| Formula | Case | Theory | Remark | Result |
|---|---|---|---|---|
| hydroxylated anatase TiO₂(001) (4.7 terminal OH nm⁻²) after exchange of 3.1 OH nm⁻² for Br | A = 1.28 nm² per surface cell | HSE06//r2SCAN+rVV10 | - | vacuum level shift relative to the unmodified surface, referenced to the electrostatic potential deep in the slab 0.55 eV |
| α-cristobalite SiO2(101) with 4.9 single silanols per nm² | etch step (*NH)(*O)2SiF + HF(g) + NH3(g) → (*NH)(*O)SiF2 + *OH + NH3(g) (HF breaking the Si-O back bond, with NH3 as the proton's relay; NH in place of one of the site's O neighbours), 1.63 nm² cell | r2SCAN+rVV10 | - | outward surface dipole change per cell from before to after the step, with any gas-phase product removed -0.03 e Å |
| O interstitial defect in amorphous Ga₂O₃ | where, in charge state 0, a peroxide bond joins an O with 1.86 and 2.16 Å bonds to Ga and an O with 1.90 and 2.16 Å bonds to Ga, E_F at the conduction band bottom, referenced to half the energy of O₂ | HSE06 (relaxed in HSE06) | a learned potential made the glass; not checked against measurements, and a related check on crystals missed; one site in one model | ΔE_f (charge 0) 0.80 eV; ΔE_f (charge -1) 0.20 eV; ΔE_f (charge -2) -1.75 eV |
| gaseous LiCl | name: lithium chloride | r2SCAN-D4//ωB97X-D3(BJ) | this method's mean absolute error is over its lab check's limit | adiabatic electron affinity (EA_a) 0.62 eV |
| 3C-CSi | migration of the B interstitial, path: the lowest for long-range travel, charge +3 | PBEsol | not checked against measurements | lowest principal component of the activation elastic dipole tensor, transition state minus the orientation average of the ground state (positive if the crystal expands) -3.6 eV; intermediate principal value of the saddle-point elastic dipole tensor relative to the orientation-averaged ground state (positive = expansive) 3.5 eV; largest eigenvalue of ΔP_ij = P_ij(saddle) − ⟨P_ij(ground state)⟩ averaged over orientations (positive for lattice expansion) 17.8 eV |
| interstitial H near the interface of Si₀.₇₅Ge₀.₂₅ strained to Si(001) | Δz = 6.8 Å into Si from interface 1, 2 Si bonded in the +1 state, 1 Si in the -1 state | HSE06 | one site in one model; a metastable level; this method missed its lab check; includes rebonding | vertical CTL from q = 0 to q = +1 with respect to the Si₀.₇₅Ge₀.₂₅ VBM 0.62 eV; ionic relaxation energy in charge state +1 after a vertical transition from charge state 0 0.04 eV; mass-weighted structural difference between the equilibrium geometries in charge states +1 and 0 5.4 amu^½ Å |
| an O vacancy with added N near the interface of amorphous SiO2 on amorphous InGaZnO4 (model 2) | 1.2 Å into the amorphous InGaZnO4 from interface 1 | HISS | one site in one model; a metastable level in HSE06; the same calculation in HSE06 missed its lab check | (+2/+1) charge transition level above the VBM of amorphous InGaZnO₄ 1.46 eV |
| pair of neutral Be and Cl atoms in vacuum | lowest state identified, spin-unrestricted SCF | scalar-relativistic r2SCAN | - | net number of unpaired electrons at 0.7 Å 1; net number of unpaired electrons at 0.8 Å 1; net number of unpaired electrons at 0.9 Å 1; net number of unpaired electrons at 1 Å 1; net number of unpaired electrons at 1.1 Å 1; net number of unpaired electrons at 1.2 Å 1 |